Simulation summary

InZnAsTe(11-20) surface [R3m], 4.3 Å film / PBEsol / electron affinity: 3.58 eV
Ga5Ge [Cmmm], (100) surface, 11.7 Å film / HSE06 (remark: doubtful: it includes the strain energy of another functional's geometry) / surface energy γ: 0.41 J/m²
BaSiF6 (barium hexafluorosilicate) [R-3m], (11-20) surface, 7.2 Å film / r2SCAN / electron affinity: 1.05 eV
GaPt5Mg [P4/mmm], In_{Ga}, 1 in 4 / HSE06 / substitution energy: 0.98 eV
NiHfGe2(100) surface [P4/nmm], 7.6 Å film / HISS+SOC (remark: doubtful: it includes the strain energy of another functional's geometry) / surface energy γ: 1.79 J/m²
RhIr2Fe(100) surface [I-4m2], 7.5 Å film / r2SCAN / magnetization M: 1.02 μB per atom
Bi2TeO5 [Aem2], Zr_{Bi} (3-fold site), 1 in 8 / SevenNet-0 (machine-learned potential) (remark: doubtful: it includes the strain energy of another functional's geometry) / substitution energy: -5.08 eV
Mo3Nb2Si10 [Fmmm], neutral Mo_{Nb}, 45-atom cell / PBEsol / electronic DOS in a window of about ±0.4 eV centered on the Fermi energy: 0.248 states/eV per atom